Calculated properties

Q: What does DFT (r2SCAN) give for Ga2HgTi (P4/mmm)?
A: The net magnetization is 0.00 μB per atom.

Q: What does DFT (r2SCAN) give for TaCuO3 (R-3)?
A: The net magnetization is 0.00 μB per atom.

Q: What does DFT (r2SCAN) give for KB4CN3 (P-6m2)?
A: The net magnetization is 0.00 μB per atom.

Task: estimate the DFT (r2SCAN) result for Sc4LaS6 (Cmcm).
Answer: net magnetization 0.00 μB per atom

Q: What does DFT (r2SCAN) give for Eu3ClF6 (P6_3/m) (remark: the magnetic order is undecided)?
A: The net magnetization is 2.00 μB per atom.

Task: estimate the r²SCAN+U result for Mo7Mg3O24 (P-1).
Answer: net magnetization 0.00 μB per atom

Q: What does r²SCAN+rVV10 give for Cs3Ca2F7 (P4/mmm)?
A: The net magnetization is 0.00 μB per atom.

Task: estimate the DFT (r2SCAN) result for Zr10Ba2Sb2N5 (I-4m2).
Answer: net magnetization 0.00 μB per atom

Task: estimate the DFT (r2SCAN) result for Sn2In3Cu3Pt2Hf5 (Cm).
Answer: net magnetization 0.00 μB per atom

Task: estimate the DFT-PBEsol result for ordered Ba1.5Sr0.5Si (P2_1/m).
Answer: net magnetization 0.00 μB per atom

Task: estimate the DFT (r2SCAN) result for Sn3SiO12P2 (P2_12_12_1).
Answer: net magnetization 0.00 μB per atom

Q: What does r²SCAN+rVV10 give for RbBr3 (Pnma)?
A: The net magnetization is 0.00 μB per atom.

Task: estimate the DFT (r2SCAN) result for Zn4CuNi2 (I4/mmm).
Answer: net magnetization 0.04 μB per atom

Q: What does DFT (r2SCAN) give for Al2Rh3Ta (P4/mmm)?
A: The net magnetization is 0.00 μB per atom.

Q: What does r²SCAN+U give for FeO (I-4m2)?
A: The net magnetization is 0.00 μB per atom.

Q: What does DFT (r2SCAN) give for CuPtSi2 (P2_1/m)?
A: The net magnetization is 0.00 μB per atom.